Simulation summary

crystal, space group, system, theory, remark, result
ZnCl(OH2)⁺ formation from gas-phase ZnCl2(OH2) (e⁻ + ZnCl2(OH2) → ZnCl(OH2)⁺ + Cl + 2e⁻), -, -, PBE0-D3(BJ)//ωB97X-D3(BJ), not checked against measurements, 0 K thermochemical threshold energy 11.27 eV
a-InGaZnO4 (cooling rate 3 K/ps), -, "O atom (bonded to 2 In, 1 Ga and 1 Zn; 2.44 Å from the defect) at interstitial H (charge -1; as H on metal; nearest metals Zn at 1.6 Å, Zn at 1.7 Å, Ga at 2.7 Å, In at 2.9 Å and In at 3.3 Å)", HSE06 on r²SCAN geometries, "such values missed their lab check; a learned potential made the glass; usually not the lowest form at this charge; the sign means little, as η is near 1", ¹⁷O quadrupolar coupling constant C_Q 2.79 MHz
bond scission in a free Sc(SH)3 molecule to form Sc(SH)2 and SH, -, -, r²SCAN-D4//ωB97X-D3(BJ), not checked against measurements, bond dissociation energy D_0 3.99 eV
"amorphous silicon nitride with excess silicon and 13 at.% incorporated H (SiN:H, simulated as Si52N56H16)", -, "reaction Si-N + H2O → Si-OH + H-N of one molecule with one Si-N bond, one typical site, r(Si–N) = 1.75 Å, CN of attacked Si = 1 H + 3 N, CN of leaving N = 3 Si, θ(Si–N–Si) = 108°, 125° from the reacting bond", r²SCAN+rVV10, the glass is a bond-switching model; other bonds change too, zero-point correction ΔE_ZPE for the intact molecule adjacent to the bond before reaction (vs. isolated molecule and pristine glass) 0.12 eV
bare Cu(100), -, "ordered monolayer of the phosphonic acid C4H11O3P (R-PO(OH)2 → RPO3H* + ½ H2, R = butyl), 3.94 molecules per nm², 1 per cell", rev-vdW-DF2, -, N_gauche in the tails 0 per cell; average number of molecule–surface bonds 3 per molecule; mean d(O_mol–Cu_surf) 2.11 angstrom
monoclinic hafnium(IV) oxide, -, "Se_O defect, O site, CN = 4 (Hf), d_avg = 2.20 Å, M = 1 μB (q = +5), 0 μB (q = +4)", HSE06, it has rearranged away from the named sites; one charge is never the lowest (negative U); an unsure charge correction; the host also self-traps holes; such energies were too low in their lab check, optical ionization energy (vertical) for hole detrapping from charge +5 1.00 eV
gaseous W(SiCl3)Cl4, -, -, ωB97X-D3(BJ), -, μ_tot 1.17 D
amorphous Al2O3 with 7.2 OH groups/nm², -, "I atom (bonded to Si; accepting an H bond from O; one of 3 alike) of intact adsorbed SiI4, adsorbate coverage of 0.90 per nm²", HSE06 ΔSCF on r²SCAN+rVV10 geometries, "its lab check passed, but had no case like this; one small patch, and a learned potential made the glass; the surface is metastable, as it has a lower form; at best metastable, as a reacted form is lower", "I 3d5/2 core-level binding energy (CLBE, from the surface's pre-adsorption vacuum level, aligned to one measured peak) 624.42 eV"
the reaction chain-C6* → 2 CCC* on Ru/Si-terminated CsCl-type RuSi(110), -, chain-C6: a chain of bare carbon atoms, RPBE//rev-vdW-DF2, -, E_a from the adsorbed reactant 1.87 eV
silicon carbodiimide nitride, "Aea2, orthorhombic", Na_C defect, DD-RSH-CAM, this charge state isn't settled, "shortest Na–N bond length, q = -1 2.26 angstrom; distance of the Na atom from the lattice site, charge -1 2.14 angstrom; shortest Na–N bond length, q = -3 2.28 angstrom; distance of the Na atom from the lattice site, charge -3 2.19 angstrom"
wet-etch step in which aqueous OH⁻ cleaves SiH3-Cl at the Si-Cl bond, -, "microsolvated by 3 additional H2O, c(etchant) = 1 mol/L, direct path without an adduct", PBE0-D3(BJ)/SMD//B3LYP-D4, "this method missed its lab check; the change with temperature is unreliable; rough, as its top isn't a saddle", log10 of the per-bond transition state theory rate in s⁻¹ at 80 °C in 1 M etchant 6.9
"lanthanum-doped AlN, hexagonal BN-like polymorph with planarity enforced, 16.7% cation-site doping", -, "on a wurtzite-phase (0001) template at 0% epitaxial strain, single quasirandom Al40La8N48 supercell", HSE06 on r²SCAN+rVV10 geometries, this method missed its lab check, calculated VBM–CBM gap (counting any defect levels) 2.9 eV
δ-Ni3Sb, -, axes labelled so that a is shorter than b, TASK, not checked against measurements, "ballistic conductance per unit area across the (111) plane 0.901 ×10¹⁵ S/m²; mean ballistic G/A, averaged over all planes 0.875 ×10¹⁵ S/m²"
"Ca-doped Sr2TiO4 (Ruddlesden-Popper phase, 2 Sr replaced per 4 formula units)", -, "lowest arrangement found, stress-free, space group Cmm2, the ideal Ruddlesden-Popper cell's axes a ≤ b", LDA, not checked against measurements; its symmetry isn't settled, unit-cell dimension a 3.830 angstrom; unit-cell dimension b 3.834 angstrom; c-axis length 12.151 angstrom; formula-unit volume 89.21 Å3; mean interoctahedral B–X–B bond angle 175.3 deg
cleavage of the Si–Si bond in the Si cluster model SiH(OH)2-SiH3 by HF in water, -, "associative pathway, 3 additional explicit waters, etchant concentration 1 mol/L", DLPNO-CCSD(T)/CBS//B3LYP-D4 plus ωB97M-V/SMD solvation, this method missed its lab check, "effective activation Gibbs energy at 25 °C (maximum rise above the lowest preceding minimum, reactants included) 80.1 kJ/mol; log10 of the per-bond transition state theory rate in s⁻¹ at 25 °C in 1 M etchant -1.2"
Si at the (11-22)[1-100] symmetric tilt grain boundary in hcp Ru, -, "most stable interstitial site, one solute atom per 0.95 nm²", r2SCAN, this method missed its lab check, E_seg relative to a substitutional site in bulk Ru (negative if bound) 1.36 eV
interstitial hydrogen in amorphous indium gallium oxide (In:Ga = 3:1), -, "sample #8, 180 atoms", r²SCAN + transition-state theory, a learned potential made the glass; not checked against measurements, proton/deuteron diffusivity ratio (100 °C) 1.5; proton/deuteron diffusivity ratio (200 °C) 1.5; proton/deuteron diffusivity ratio (300 °C) 1.5; proton/deuteron diffusivity ratio (400 °C) 1.5
In-Zn-O in the amorphous phase (In:Zn at. ratio 1:5), -, "Zn atom (bonded to 4 O at 1.92 to 2.10 Å), no defects, quench #1", r2SCAN, such values missed their lab check; a learned potential made the glass, QCC C_Q for Zn-67 18.7 MHz; quadrupole asymmetry parameter η 0.41
gas-phase reaction MoF5(SH) → MoF5 + SH, -, -, ωB97M(2)//PBE0-D3(BJ), not checked against measurements, bond-breaking enthalpy at 298 K 133.4 kJ/mol
adsorbed Ag cluster of size n = 4 on W(110), -, "minimum-energy configuration found, non-reacted with the surface", r²SCAN+rVV10, this method missed its lab check, "energy per atom to break the cluster up completely into isolated adatoms on the surface 0.10 eV; energy to remove one atom from the cluster as an isolated adatom 0.17 eV; formation energy per atom with respect to bulk metal -0.10 eV; average binding energy per atom of the supported cluster, free-atom reference (positive = bound) 3.27 eV; energy required to break up into separate 2- and 2-atom clusters on the surface 0.22 eV"
"In-Ga-Zn oxide (amorphous, 3:1:1 metal atomic ratio)", -, "Ga atom (neighbours O at 1.84, 1.88 and 1.89 Å; H at 1.59 Å; nearest metal Ga at 2.88 Å; 1.59 Å from the defect) at an O vacancy holding one H (charge -1; as H on metal; the missing O was bonded to 2 In and 1 Ga; nearest metals Ga at 1.9 Å, In at 2.2 Å, In at 2.5 Å, In at 3.5 Å and In at 3.7 Å)", r2SCAN, "such values missed their lab check; a learned potential made the glass; it may ionize in a larger cell; metals trap two of the electrons, and in HSE06 such forms are almost never as stable as charge +1", ⁷¹Ga C_Q 16.7 MHz; quadrupole asymmetry parameter η 0.80
Ce-doped polar orthorhombic HfO2 (Pca2₁) with Ce on 6.25% of cation sites, -, "single-domain (001) epitaxial film at -3% in-plane biaxial strain, single Hf30Ce2O64 SQS, 1 ∥ long axis, 3 ∥ polarization defined relative to the fluorite phase", LDA, not checked against measurements, stress-form piezoelectric constant (e31) -0.52 C/m2; stress-form piezoelectric constant (e32) -1.50 C/m2; stress-form piezoelectric constant (e15) 0.13 C/m2; stress-form piezoelectric constant (e24) 0.93 C/m2
Sc-substituted wurtzite GaN (16.7% cation-site substitution), -, "single-domain, fully relaxed Ga40Sc8N48 supercell, one special quasi-random structure", HSE06, not checked against measurements, "stress-form piezoelectric constant (e33) 1.17 C/m2; stress-form piezoelectric constant (e31) -0.47 C/m2; stress-form piezoelectric constant (e15) -0.27 C/m2; e31,f -0.89 C/m2"
gaseous NbO(OH), -, name: hydroxooxoniobium, PBE0-D3(BJ)//ωB97X-D3(BJ), not checked against measurements; a ground state's spin is unsure, AEA 1.10 eV; vertical detachment energy of the anion 1.31 eV
clean α-MoO3(010), -, "etch step ClF3(g) → ClF2 (on 1 O) + F (on 1 Mo) (ClF3 breaking its Cl-F bond), surface unit cell of 1.29 nm²", r²SCAN+rVV10, the slab may be too thin, Bader charge on the reacting Cl atom in the transition state 1.31 e; Bader charge on the reacting F atom in the transition state -0.62 e
O interstitial in 2:1:2 (In:Ga:Zn) amorphous In-Ga-Zn oxide, -, "at a site where it rests at charge 0 as a peroxide ion, with O bonded to Zn at 1.99 Å, Zn at 2.05 Å, and O bonded to Ga at 2.10 Å, In at 2.24 Å, Zn at 2.25 Å, Fermi level at the conduction band minimum, against ½O2", HSE06 (relaxed in HSE06), "a learned potential made the glass; not checked against measurements, and a related check on crystals missed; one site in one model", energy of formation for charge state 0 0.84 eV; energy of formation for charge state -1 0.41 eV; energy of formation for charge state -2 -0.62 eV
the reaction Rh(CH2CHCH2)2* → Rh(CH2CHCH2)(CH2CHCH)* + H* on Al/Rh-terminated RhAl(110), -, -, harmonic transition-state theory on RPBE//rev-vdW-DF2, -, "log10 of the forward rate coefficient in s⁻¹ at 200 °C 10.1; log10 of the forward rate coefficient in s⁻¹ at 300 °C 10.7; log10 of the forward rate coefficient in s⁻¹ at 400 °C 11.1; log10 of the reverse rate coefficient in s⁻¹ per surface site at 300 °C, for unit coverages of the reacting species 4.7"
reaction Ta((CH3)3CN)(N(CH3)2)3(NH3)* → Ta((CH3)3CN)(N(CH3)2)3* + NH3* on N-terminated ε-TaN(10-11), -, -, rev-vdW-DF2, this method puts whole depositions too far uphill, reaction energy at infinite separation of the adsorbed species -1.63 eV
4H-carborundum, "P63mc, hexagonal", "Ta_i defect, spin magnetic moments of 1 and 0 μB in charge states 0 and -1, respectively", HISS, "such barriers missed their lab check, and real ones can be far lower", "classical electron capture barrier at charge 0 from the configuration coordinate diagram 0.00 eV; ΔE_b for e⁻ capture (Marcus), initial charge state 0 0.00 eV"
single W atom on freestanding pristine monolayer 1T-PtSe2, -, at its most stable site, r²SCAN+rVV10, -, normal distance to the central plane of the 2D layer 0.38 angstrom; Bader charge of W 1.42 e; site-projected moment of W (Hirshfeld scheme) 1.07 μ_B; total spin moment M_tot 2 μ_B; distance of closest approach between W and Se atoms 2.39 angstrom; distance of closest approach between W and Pt atoms 2.50 angstrom
COH on Si-terminated h-MoSi2(10-11), -, -, rev-vdW-DF2, -, "d_min(C–Si), adsorbate C to surface Si 1.91 angstrom; d_min(C–Mo), adsorbate C to surface Mo 2.06 angstrom; C-O bond length of the adsorbed species 1.33 angstrom; O-H bond length of the adsorbed species 0.98 angstrom"
the gas-phase dissociative ionization e⁻ + NHSiMe3 → SiMe3 + NH⁺ + 2 e⁻, -, parent molecule: trimethylsilylaminyl radical, B2GP-PLYP-D3(BJ)//ωB97X-D3(BJ), not checked against measurements; a ground state's spin is unsure, 0 K thermochemical threshold energy 17.38 eV